Computed values

tetragonal PtBe (P4/mmm) by GGA-PBEsol → resistivity at 300 K of a square wire 8 nm wide 15.5 μΩ cm
orthorhombic Zr3Ga5 (Cmcm) by r²SCAN → root-mean-square Fermi velocity 4.31 10⁵ m/s
orthorhombic Ba2Pd2Pb (Immm) by r²SCAN → theoretical band gap 0.00 eV
CaC4O4 (C2/m) by a learned potential → height above the crystal of the lowest other structure that a search finds, as a learned potential alone relaxes both -29 meV per atom
tetragonal La2H5 (P4/mmm) by r²SCAN+rVV10 → theoretical band gap 0.00 eV
tetragonal Tl4SrSe3 (I4/mcm) by r²SCAN+rVV10 → density 8.27 g/cm³, energy above competing phases 28 meV/atom, cohesive energy 3.32 eV/atom
tetragonal HgZn3S4 (I-42m) by HSE06 → theoretical least direct gap 2.38 eV, theoretical band gap with spin-orbit coupling 2.36 eV
monoclinic Ba2LaTaO6 (C2/m) by r²SCAN → formation energy -3.38 eV/atom
orthorhombic Zr3Sn (Cmcm) by a learned potential, Reuss's bound at 300 K, on a structure that the potential relaxed and DFT didn't → Reuss bulk modulus at 300 K by a learned potential 106.4 GPa
cubic Li2AgAu (Fm-3m) by r²SCAN → resistivity at 300 K 8.2 μΩ cm
BiSI (Pmmn) by r²SCAN → electron mass in the lightest direction 0.09 mₑ, electron mass in the heaviest direction 3.37 mₑ, density-of-states mass of the electrons 1.44 mₑ, electrons' distance to the next band at their edge 0.00 eV, electrons' least distance to the next band, among the states near their edge 0.00 eV, hole mass in the lightest direction 0.22 mₑ
YPtP (P-6m2) by GGA-PBEsol → resistivity at 300 K 30.3 μΩ cm
tetragonal Yb2Pd2In (P4/mbm) by PBEsol, quasi-harmonic to first order → mean linear thermal expansion at 300 K by PBEsol 14.7 10⁻⁶/K, mean linear thermal expansion from 300 to 1000 K by PBEsol 15.2 10⁻⁶/K, mean Grüneisen parameter at 300 K by PBEsol 1.72, thermal pressure coefficient at 300 K by PBEsol 3.41 MPa/K
monoclinic Hg3Ge3Si5O17 (C2) by r²SCAN with independent particles and HSE06's gap, at long wavelengths → long-wave birefringence by independent particles 0.358, long-wave refractive index by independent particles 1.88
Mg2Pb (Fm-3m) by PBE with spin-orbit coupling → band gap by PBE with spin-orbit coupling 0.00 eV
rhombohedral CdCN2 (R-3m) by r²SCAN → electronic permittivity by r2SCAN 4.14
Cs2SiCl6 (Fm-3m) by time-dependent LDA → main peak of electron energy loss by TDDFT 22.7 eV
rhombohedral GaAlO3 (R-3) by r²SCAN → volume 9.1 Å³/atom
tetragonal ZnAl2SnAs4 (I-4) by r²SCAN → electronic permittivity by r2SCAN 10.32
orthorhombic ZnCrMoO4 (Imma) by r²SCAN+U → magnetic moment 0.00 μB/atom
hexagonal ZrIr3B2 (P6/mmm) by r²SCAN → density 14.78 g/cm³, cohesive energy 7.22 eV/atom, states at Fermi level 0.353 per eV per atom
orthorhombic Mn4AlB4 (Immm) by r²SCAN → shear modulus 152.7 GPa, Young's modulus 346 GPa
orthorhombic Rb2BiH (Pnma) by G0W0 from r²SCAN (with r²SCAN's spin-orbit coupling added) → theoretical least direct gap by G0W0 with spin-orbit coupling 1.38 eV, theoretical excess of the least direct gap over the band gap by G0W0 with spin-orbit coupling 0.00 eV
orthorhombic MoNiB2 (Pnma), (210) surface, no spin by r²SCAN → surface energy 2.52 J/m2
SrPd2Ag3 (P6/mmm) by phonons alone in r²SCAN, at 300 K → mean free path of electrons at 300 K in r2SCAN 23.6 nm
cubic Cs2MnVI6 (Fm-3m) by r²SCAN+U → density-of-states mass of the electrons 0.16 mₑ, electrons' least distance to the next band, among the states near their edge 1.34 eV, electron mass in the lightest direction 0.27 mₑ, electron mass in the heaviest direction 0.27 mₑ, electrons' distance to the next band at their edge 1.55 eV, density-of-states mass of the holes 8.18 mₑ
tetragonal Re2Al3Si (P4mm) by GGA-PBEsol → volume 13.8 Å³/atom
rhombohedral LiAg2Al5 (R-3m) by phonons alone in r²SCAN, at 300 K → mean free path of electrons at 300 K in r2SCAN 14.5 nm
monoclinic Na5PbSb (Cm) by r²SCAN → density 3.84 g/cm³, energy above competing phases 106 meV/atom, cohesive energy 1.86 eV/atom, states at Fermi level 0.30 per eV per atom
NaBiS2 (C2/c) by r²SCAN → electronic permittivity 9.38, lowest optical vibration at Γ 53 cm⁻¹, highest vibration at Γ, with the longitudinal shift 289 cm⁻¹, mean frequency of the polar vibrations 106 cm⁻¹
tetragonal BaAgBi3 (I4mm) by r²SCAN with spin-orbit coupling → mean spin splitting at the Fermi level in r2SCAN 180 meV
trigonal Sc2MoC2N (P-3m1) by anisotropic Eliashberg theory in PBEsol → superconducting temperature by anisotropic Eliashberg theory 17.6 K